DFT results

r²SCAN+D3 predicts that PH2Cl3 (space group No. 148) has a net magnetic moment μ of 0.00 Bohr magnetons per atom.